beta-silicon carbide, V_C–V_Si, 3C polytype, charge 0, spin 1, about C3v symmetry, nucleus: Si with 4 C at 1.88 to 1.89 Å, 4.65 Å from the atom with the most spin, mean of 3 alike by PBEsol on HSE06 geometries (remark: the isotropic part lacks core polarization) => A_iso(²⁹Si) -1.79 MHz, anisotropic HF interaction constant b for ²⁹Si (defined by A∥ = a + 2b) -0.35 MHz
Si(100)-(2×1), with one H on each dimer atom, etch step (*Ge)(*Si)(*SiH)SiH + H(g) → (*Ge)(*SiH)SiH2 + *Si• (H• breaking the Si-Si back bond; Ge in place of one of the site's Si neighbours), 1.18 nm² cell by HSE06-D3(BJ)//r2SCAN+rVV10 with a ωB97M-V cluster correction (remark: not checked against measurements) => reaction energy referenced to the separated reactants -0.99 eV
the reaction Al(CH3)3* + RuF5* → Al(CH3)3F* + RuF4* on Al-terminated RuAl(100) by harmonic transition-state theory on rev-vdW-DF2 (remark: this method missed its lab check on barriers; a lower minimum lies just before the saddle; DFT didn't follow the whole path) => log10 of the forward rate constant in site⁻¹ s⁻¹ at 200 °C and unit coverages 10.9, log10 of the forward rate constant in site⁻¹ s⁻¹ at 300 °C and unit coverages 11.4, log10 of the forward rate constant in site⁻¹ s⁻¹ at 400 °C and unit coverages 11.8
amorphous SiO2 on amorphous InGaZnO4, Si atom (bonded to 3 O at 1.55 to 1.56 Å; 5.0 Å from the defect's centre; 1.7 Å into the amorphous SiO2 from the interface) at an O vacancy with added H (charge +3; 1.2 Å into the amorphous InGaZnO4 from the interface) in a stack by HSE06 ΔSCF (remark: atoms' shifts narrowly missed their lab check; one small model of the interface; includes a wider rearrangement of the stack; atoms move off their sites; the passivant doesn't stay bonded at the defect; the frozen core made Si's shifts 12% too large in test molecules) => Si 2p binding energy shift with respect to the same atom without the defect 2.46 eV
amorphous oxide with a metal composition of In:Ga:Zn = 1:4:1, O atom (bonded to 1 In and 2 Ga; 3.60 Å from the defect) at interstitial H (charge -1; as H on metal; nearest metals Zn at 1.6 Å, Ga at 1.8 Å, Ga at 2.7 Å, Ga at 3.4 Å and Ga at 3.4 Å) by DFT (r2SCAN) (remark: not checked against measurements; a learned potential made the glass; usually not the lowest form at this charge; without the cell's charged background, about 0.2 eV higher per unit of positive charge; with the core hole its sign may differ) => initial-state chemical shift of the O 1s binding energy from its mean in the defect-free film -0.24 eV, O 1s BE shift (initial state only, same atom, defective minus pristine) -0.01 eV
the gas-phase reaction SiH3(OSiH3) → SiH2 + SiH3(OH) by transition-state theory on CCSD(T)//PBE0-D3(BJ) (remark: not checked against measurements) => log10 of the high-pressure-limit unimolecular rate constant k∞ in s⁻¹ at 200 °C -24.4, log10 of the high-pressure-limit unimolecular rate constant k∞ in s⁻¹ at 300 °C -17.7, log10 of the high-pressure-limit unimolecular rate constant k∞ in s⁻¹ at 400 °C -12.9
am-In2O3, In atom (bonded to 5 O at 2.02 to 2.23 Å), defect-free, melt-quenched sample 4 by HSE06 on r2SCAN geometries (remark: such values missed their lab check, which had only other elements; a learned potential made the glass) => ¹¹⁵In quadrupolar coupling constant C_Q -250 MHz
trisilylamine adsorbed on Si0.5Ge0.5(100)-(2×1), with one H on each dimer atom, molecularly adsorbed at 0.82 per nm² by r2SCAN+rVV10 (remark: one random arrangement of the alloy) => surface deformation energy 0.00 eV, adsorbate preparation energy 0.03 eV, interaction energy of the deformed adsorbate and surface -0.47 eV, E_ads,nl (nonlocal dispersion part of the adsorption energy) -0.32 eV
a-SiO2 with an OH site density of 4.1 sites/nm², reaction [C2H3O2]* + Ru(cymene)(chd) → [C2H3O2]Ru(cymene)* + chd (Ru(cymene)(chd) = (1,3-cyclohexadiene)(p-cymene)ruthenium) at a full inhibitor layer of acetic acid (bound by AcOH + OH* → C2H3O2* + H2O; 3.4 per nm²), 1.45 nm² slab cell, gas phase at 10 Pa by transition-state theory on rev-vdW-DF2//r2SCAN+rVV10 (remark: not checked against measurements; from a constrained structure, not a true saddle; one patch of a glass that a learned potential made; the products lie above the transition state; the slab has a lower form; with estimated vibrations) => Arrhenius Ea of the reaction from the adsorbed state at 250 °C 2.90 eV, log10 of the first-order rate constant for reaction of the adsorbed species, in s⁻¹, at 250 °C -15.7, log10 of the reaction probability at 250 °C -29.7
encounter complex of Pt(CH3)2 and SiH2Cl2 en route to the oxidative-addition product Pt(SiH2Cl)(CH3)2Cl in the gas phase, singlet spin state by PW6B95-D3(BJ)//ωB97X-D3(BJ) (remark: not checked against measurements) => H_rel (298 K, separated reactants as zero) -91.2 kJ mol⁻¹
SiBr2Cl adsorbed on Si-terminated TiSi(210) (axes b < c < a) by rev-vdW-DF2 (remark: some starts fell apart, so it may be short-lived) => q_ads (Bader) -0.74 e, adsorption-induced work function change at a coverage of one adsorbate per 0.97 nm² 0.47 eV, upper end of the adsorbate's harmonic vibrational spectrum 481 cm^-1
Mo in Im-3m, solute Ru on the (110) surface, unreconstructed, with the step along [1-11], on the vicinal (5 4 -1) surface with terraces 11.5 Å wide, one Ru per 8.1 Å of step, with Ru attached to the step as an adatom by DFT (PBEsol) => local magnetic moment on Ru 0.0 μB
two-atom system of uncharged Mn and As in free space, lowest electronic state found, unrestricted calculation by scalar-relativistic ωB97M-V (remark: unlike r2SCAN's) => difference between the numbers of majority- and minority-spin electrons at 1.3 Å 4, difference between the numbers of majority- and minority-spin electrons at 1.4 Å 2, difference between the numbers of majority- and minority-spin electrons at 1.5 Å 2, difference between the numbers of majority- and minority-spin electrons at 1.6 Å 2, difference between the numbers of majority- and minority-spin electrons at 1.8 Å 2, difference between the numbers of majority- and minority-spin electrons at 2.2 Å 2
gaseous 1,1-dimethylhydrazine (Me2NNH2), C atom (bonded to 3 H and N; one of 2 alike), molecule in vacuo by PBEsol ΔSCF on r2SCAN+rVV10 geometries => C 1s photoelectron peak position on a vacuum-referenced binding-energy scale calibrated with one experimental line 291.28 eV, EB(C 1s) − EB(C 1s of C bonded to 4 H in gas-phase CH4) 0.44 eV
unsupported (100) nanosheet of 6 cation layers taken from the θ polymorph of Al2O3 (C2/m), 11.8 × 2.9 × 5.6 Å cell setting, +2% equibiaxial strain, adsorbate-free by one-shot HSE06 on r2SCAN+rVV10 orbitals and geometries (remark: not checked against measurements) => surface energy γ (mean of both faces, relative to the equally strained crystal) 0.77 J/m2, energy relative to the bulk α (corundum, R-3c) phase without strain 198.0 meV per cation, energy of the equally strained crystal that it was cut from relative to the bulk α (corundum, R-3c) phase without strain 61.8 meV per cation
amorphous Si3N4 (4.3 NH2/nm², 4.3 NH/nm²) after the reaction Mo(cht)(CO)3 → Mo(cht)(CO)2* + CO, reaction Mo(cht)(CO)2* + H2 → MoH(cht)(CO)2* + H* (with that H on an atom that held the fragment), cell footprint 1.16 nm² by optB88-vdW//r2SCAN+rVV10 (remark: not checked against measurements; its edge-sharing tetrahedra may be unusually reactive; one patch of a glass that a learned potential made; other bonds change too; the reference surface relaxed to a lower form; the slab has a lower form) => E(adsorbed products) − E(separated reactants) 0.54 eV
two-atom system of uncharged Na and Cr in free space, head-on impact, CM-frame energies, lowest electronic state obtained by scalar-relativistic MP2 (remark: not checked against measurements) => closest-approach distance at 3 eV 1.751 angstrom, closest-approach distance at 10 eV 1.423 angstrom, closest-approach distance at 30 eV 1.154 angstrom, closest-approach distance at 100 eV 0.866 angstrom, closest-approach distance at 300 eV 0.608 angstrom, closest-approach distance at 1000 eV 0.4121 angstrom
AuCu3-type YTl3 in Pm-3m, r2SCAN structure by DFT (PBEsol) => Sharvin conductance per unit area through the (001) plane 0.635 ×10¹⁵ S/m², Sharvin conductance per unit area through the (110) plane 0.641 ×10¹⁵ S/m², Sharvin conductance per unit area through the (111) plane 0.630 ×10¹⁵ S/m²
N on O's site in amorphous InGaZnO4 of low density (5.53 g/cm³), at an O site originally bonded to Ga at 1.88 Å, Zn at 1.99 Å, Ga at 2.02 Å, In at 2.31 Å by hybrid DFT (HSE06) (remark: a learned potential made the glass; not checked against measurements, and a related check on crystals missed; one site in one model) => (+/−) level relative to the valence band maximum 1.72 eV
copper in Fm-3m, #225, interstitial O at the (111) extrinsic stacking fault by PBEsol on r2SCAN geometries (remark: not checked against measurements) => segregation energy at the lowest-energy site in the fault (negative = bound) -0.168 eV
RuF2Cl⁻ + Cl dissociation channel of electron attachment to an isolated RuF2Cl2 molecule by CCSD(T)//ωB97X-D3(BJ) (remark: not checked against measurements; some of this molecule's thresholds have a large triples correction; a ground state's spin is unsure) => minimum energy thermochemically required for the reaction at 0 K -1.15 eV
single Ru atom on free-standing monolayer 1H-WS2 with a single W vacancy by rev-vdW-DF2 on r2SCAN+rVV10 geometries (remark: not checked against measurements; leaving the opening costs more) => out-of-plane migration barrier through the layer, starting at the deepest site 5.01 eV
gas-phase reaction Hf(MeCp)2Me(OMe) + NH3 → Hf(MeCp)Me(NH2)(OMe) + MeCpH by transition-state theory on r2SCAN-D4//PBE0-D3(BJ) (remark: not checked against measurements; the barrier from the reactants' complex may be much higher) => log10 of the rate per molecule in s⁻¹ at a co-reactant partial pressure of 100 Pa and 200 °C -10.1, log10 of the rate per molecule in s⁻¹ at a co-reactant partial pressure of 100 Pa and 300 °C -7.9, log10 of the rate per molecule in s⁻¹ at a co-reactant partial pressure of 100 Pa and 400 °C -6.4
the reaction AlH(CH3)Br* → AlH(CH3)* + Br* on Al-terminated Al3Ti(110) by rev-vdW-DF2 (remark: this method missed its lab check; the top lies below the separated reactants or products) => barrier height from the adsorbed reactant to the transition state 0.11 eV, transition-state energy referenced to the vapor-phase reactant -1.73 eV